Simulation summary

alpha-quartz GeO₂ (#152), N substitutional on O, charge +1, spin 1, about C1 symmetry, nucleus: Ge with 3 O at 1.71 to 1.73 Å and 1 N at 1.93 Å, 1.93 Å from the atom with the most spin by r²SCAN on HSE06 geometries (remark: a lower, rearranged state exists; the isotropic part lacks core polarization) -> ⁷³Ge Fermi contact hyperfine interaction 9.82 MHz, b(⁷³Ge) (hyperfine tensor with A∥ = a + 2b) 0.42 MHz
shorted FeCAP made of (111)-oriented Pca21 HfO₂ and (0001)-oriented, molybdenum-terminated MoN electrodes, MFM stack with abrupt interfaces, single-domain FE of 6 cation layers, NiAs-type MoN strained to the FE lattice, P counted from nonpolar cubic fluorite by r²SCAN+rVV10 (remark: this method missed its lab check; the electrode is strained by up to 5.9%; includes any change in the interface's bonding) -> change in electron Schottky barrier height on polarization reversal (P away from minus toward the electrode) 0.09 eV, change in electron Schottky barrier height on polarization reversal, scaled to a thick film (P away from minus toward the electrode) 0.10 eV, effective screening length of the electrodes 0.013 Å
a-SiO₂ (4.1 OH/nm²), MoO2Cl2 adsorbed on a full inhibitor layer of tris(dimethylamino)(methyl)silane (bound by SiMe(NMe2)3 + H* → SiC5H15N2* + C2H7N; 1.4 per nm²), supercell area of 1.45 nm² by transition-state theory on HSE06-D3(BJ)//r²SCAN+rVV10 (remark: not checked against measurements; one patch of a glass that a learned potential made; the slab has a lower form; with estimated vibrations) -> common logarithm of k_des in s⁻¹ for the molecularly adsorbed species leaving intact at 250 °C 11.6
ferroelectric LiNbO3 (R3c), Cr on Nb's site by DD-RSH-CAM (remark: a charge may not be stable; this method missed its lab check) -> most positive thermodynamically stable charge state 1 e, lowest stable defect charge state -3 e
bromine-terminated silicon (100) in the 2×1 reconstruction (one Br at each end of every dimer), recoil ejection of Br from the surface, PKA: outermost Br with 1 Br–Si bond to the surface, E_PKA = 4.879 eV, direction: outward normal, cell: 1.18 nm², temperature: 0 K, one trajectory by r²SCAN molecular dynamics -> potential energy gained by the system at time 16.14 fs 0.80 eV, potential energy gained by the system at time 34.81 fs 1.81 eV, potential energy gained by the system at time 53.45 fs 2.69 eV, potential energy gained by the system at time 81.28 fs 3.60 eV, potential energy gained by the system at time 121.02 fs 3.85 eV
D0a MoNi₃, orientation-averaged, single crystal, totally diffuse boundaries (p = 0), setting with a < b by RPBE + a Boltzmann size-effect model (remark: not checked against measurements; its bulk resistivity comes from a calculation that missed its lab check) -> ρ_film (5 nm, 295 K) 64.0 micro-ohm cm, ρ_film (10 nm, 295 K) 52.3 micro-ohm cm, ρ_film (20 nm, 295 K) 46.5 micro-ohm cm, ρ_film (50 nm, 295 K) 43.3 micro-ohm cm
amorphous In-Zn-O with In:Zn = 1:1, O atom (neighbours In at 2.15 Å (which has 5 O), In at 2.25 Å (6 O), In at 2.30 Å (5 O), In at 2.44 Å (6 O); 2.31 Å from the defect) at interstitial H (charge -1; as H on metal; nearest metals In at 1.7 Å, In at 1.9 Å, In at 2.7 Å, In at 2.8 Å and In at 3.4 Å) by r²SCAN (remark: not checked against measurements; a learned potential made the glass; usually not the lowest form at this charge; without the cell's charged background, about 0.2 eV higher per unit of positive charge; with the core hole its sign may differ) -> initial-state O 1s core-level binding energy shift relative to the O average in the defect-free film -0.04 eV, O 1s binding energy shift without final-state effects, relative to the same atom in the absence of the defect -0.45 eV
amorphous InGaZnO4, O atom (bonded to 1 In and 2 Ga at 1.84 to 2.16 Å), defect-free, quenched sample 6 by r²SCAN (remark: such values missed their lab check; a learned potential made the glass) -> ¹⁷O quadrupole coupling constant (C_Q) 3.89 MHz, electric field gradient asymmetry parameter 0.70
Pca2_1 HfO₂ (011) slab in vacuum (8 cation layers), polarization along c, fluorine substituted for oxygen 2:1 on both surfaces, 1 O replaced per surface per 37 Å² cell by one-shot HSE06 on r²SCAN+rVV10 orbitals and geometries (remark: not checked against measurements; includes the effect of the field from its faces' net charge; it may have no barrier to the lower form; only metastable) -> surface excess energy per unit area, averaged over the top and bottom surfaces and referenced to the crystal and free HF and H₂O at 0 K 0.472 J m-2, energy with respect to the bulk monoclinic (P21/c) phase and isolated HF and H₂O molecules at 0 K 208.6 meV per cation
4H-SiC, complex of a P substitutional on C and a Si vacancy, C at the h site, Si at the k site, total moment 1 μB for q = -2 and 0 μB for q = -3, metastable geometry for q = -3 by DD-r²SCAN (remark: the same atoms are lower as another defect) -> (2-/3-) CTL above the VBM 2.95 eV, (2-/3-) CTL below the CBM 0.55 eV
Cu (#225), isolated 1.45 nm thick (111) slab, 7 ML, T = 300 K, I ∥ [1-21] by r²SCAN (remark: not checked against measurements) -> ballistic conductance per unit width G/W 21.1 G₀/nm, ballistic conductance per unit cross-sectional area 1.13 ×10¹⁵ S/m², conductance per unit cross section relative to bulk in the ballistic limit 1.00, conductivity relative to bulk at the same constant relaxation time 0.967
clean Ir(111), Cr atom (in C4CrO4; bonded to 4 C, and to 3 Ir of the surface) of reacted Cr(CO)6 (split into C4CrO4 (on Ir) and 2 × CO (on Ir)), surface coverage 0.98 nm⁻² by r²SCAN+rVV10 (remark: other products may be lower) -> distance from Cr to its nearest bonded C neighbour 1.85 Å, Cr-C bond length (max) 2.00 Å, distance from Cr to the nearest surface Ir atom 2.47 Å, longest adsorbate–surface Cr–Ir bond 2.80 Å, z − z(top heavy atom of the adsorbate-free surface) 2.1 Å